First-principles data

When InSSbTe₂ [Cm, no. 8] is calculated with SCAN, the theoretical energy gap is 0.00 eV. We ran HSE06 hybrid DFT on Br₅Cs₂IMo [I4mm, no. 107] and found that its theoretical energy gap is 1.13 eV. When Br₃Lu [P6₃/m, no. 176] is calculated with HSEsol, the theoretical energy gap is 4.37 eV. We ran DFT-LDA on InGa3P2Sb2 [Cmm2] (+3% uniaxial strain along [100]) and found that its theoretical energy gap is 0.00 eV. When C₈H₈Br₄ [P2₁/c, no. 14] (at a pressure of 2 GPa) is calculated with HSE06+D3(BJ), the theoretical energy gap is 4.48 eV. When At₆Cs₂Te [I4/mmm, no. 139] is calculated with r2SCAN meta-GGA, the theoretical energy gap is 0.90 eV. We ran B3PW91 on CuGaSTe [Cc, no. 9] ((001) biaxial strain, ε = -2%) and found that its theoretical energy gap is 2.00 eV. We ran DFT-LDA on Al₅Ru [P3̄m1, no. 164] and found that its theoretical energy gap is 0.00 eV. We ran DFT-LDA on Hf₃N₆RuZr₂ [P3m1, no. 156] and found that its theoretical energy gap is 0.00 eV. When C8H6S2 [P21/c] (+1.5% uniaxial strain along [001], other dimensions held) is calculated with SCC-DFTB+LJ (tight binding), the theoretical energy gap is 2.69 eV. We ran HSE12s on Cu₂O₆PbSr₃ [P1, no. 1] (Cm ordering) (remark: doubtful: this method may have relaxed the cell to another structure than the given one) and found that its theoretical energy gap is 1.27 eV. When Cl₄H₂Sn₂ [P2₁/c, no. 14] is calculated with HSE06 hybrid DFT, the theoretical energy gap is 4.37 eV.